{"formula": "corundum (Al2O3)", "case": "Sn atom occupying an Al lattice site, charge 0, spin 1/2, about C3 symmetry, nucleus: Al with 6 O at 1.85 to 1.97 Å, 3.67 Å from the atom with the most spin, mean of 3 alike", "xc": "hybrid DFT (HSE06)", "remark": "this charge is never the stable one", "quadrupole coupling constant C_Q(²⁷Al) [MHz]": 2.29, "asymmetry parameter of the electric-field-gradient (EFG) tensor": 0.51, "net spin within the atom's Voronoi cell [electrons]": 0.001}
{"formula": "wurtzite AlN", "sg": "P6_3mc, No. 186", "case": "defect pair of a C atom occupying a N lattice site and a N-site vacancy, charge -1, spin 1/2, about Cs symmetry, nucleus: Al with 2 N at 1.90 Å and 1 C at 1.92 Å, 3.15 Å from the atom with the most spin", "xc": "hybrid DFT (HSE06)", "quadrupole coupling constant C_Q(²⁷Al) [MHz]": 12.5, "asymmetry parameter of the electric-field-gradient (EFG) tensor": 0.76, "net spin within the atom's Voronoi cell [electrons]": 0.142, "atomic s spin population ρ_s (PAW sphere) [electrons]": 0.019, "PAW-sphere p spin population of the atom [electrons]": 0.028, "integrated d spin density inside the atomic PAW sphere [electrons]": 0.006}